Calculated properties

According to SevenNet-l3i5 (machine-learned potential), Ga3As2Sb [No. 156] has a shear modulus (Hill average) of 25.48 GPa, a Young's modulus (Hill average) of 65.78 GPa, an elastic constant C11 of 90.71 GPa, an elastic constant C12 of 36.87 GPa, an elastic constant C13 of 31.37 GPa and an elastic constant C33 of 91.17 GPa.
At the PET-MAD-S 1.6 (machine-learned potential) level, PbCd5Se5Te [Cm] shows a shear modulus (Hill average) of 7.18 GPa, a Young's modulus (Hill average) of 20.10 GPa, a Poisson's ratio (Hill average) of 0.399, a longitudinal speed of sound in a polycrystal of 2.719 km/s, a transverse speed of sound in a polycrystal of 1.113 km/s and an elastic Debye temperature of 119.6 K.
According to PET-OMat-S (machine-learned potential), W3Ti3SiGe2 [No. 189] has a shear modulus (Hill average) of 84.76 GPa, a Young's modulus (Hill average) of 221.3 GPa, an elastic constant C11 of 323.1 GPa, an elastic constant C12 of 146.8 GPa, an elastic constant C13 of 139.8 GPa and an elastic constant C33 of 234.6 GPa.
At the MACE-MPA-0 (machine-learned potential) level, GaYO3 [No. 155] shows a shear modulus (Hill average) of 58.68 GPa, a Young's modulus (Hill average) of 156.6 GPa, an elastic constant C11 of 257.8 GPa, an elastic constant C12 of 128.4 GPa, an elastic constant C13 of 112.2 GPa and an elastic constant C33 of 211.8 GPa.
At the DFT (r2SCAN) level, Hg6SSe5 [No. 146] shows a shear modulus (Hill average) of 13.30 GPa, a Young's modulus (Hill average) of 36.65 GPa, an elastic constant C11 of 68.58 GPa, an elastic constant C12 of 44.19 GPa, an elastic constant C13 of 36.12 GPa and an elastic constant C33 of 81.07 GPa.
According to MACE-MPA-0 (machine-learned potential), CrHf2N3 [No. 12] (C2/m ordered phase) has a shear modulus (Hill average) of 87.79 GPa, a Young's modulus (Hill average) of 230.8 GPa, a highest zone-centre vibration of the computed cell of 525.1 cm⁻¹, an energy relative to the C2/c order of 22.99 meV/atom, a Poisson's ratio (Hill average) of 0.314 and a longitudinal speed of sound in a polycrystal of 5.269 km/s.
According to MACE-MPA-0 (machine-learned potential), Nb2AlLuO8 [No. 8] has a shear modulus (Hill average) of 52.19 GPa, a Young's modulus (Hill average) of 139.9 GPa, a Poisson's ratio (Hill average) of 0.341, a longitudinal speed of sound in a polycrystal of 6.467 km/s, a transverse speed of sound in a polycrystal of 3.179 km/s and an elastic Debye temperature of 442.9 K.
At the MACE-MPA-0 (machine-learned potential) level, full-Heusler SnNi2Mn shows a shear modulus (Hill average) of 42.50 GPa, a Young's modulus (Hill average) of 116.2 GPa, an elastic constant C11 of 160.9 GPa, an elastic constant C12 of 138.1 GPa, an elastic constant C44 of 93.73 GPa and a Poisson's ratio (Hill average) of 0.367.